Formula & Space group & Case & Functional & Result \\
\hline
LaPd8In2 & P-1 & - & GGA-PBEsol & near-Fermi-level density of states (DOS, window half-width ≈ 0.4 eV) 0.428 states/eV per atom \\
RuCo & R-3m & Ag substituting for Ru (next to 6 Co and 6 Ru), 25% Ag & r²SCAN & near-Fermi-level density of states (DOS, window half-width ≈ 0.4 eV) 0.965 states/eV per atom; spin polarisation near the Fermi level -29.22 %; total magnetic moment per cell 9.105 Bohr magnetons; largest atomic spin magnetic moment 2.056 Bohr magnetons \\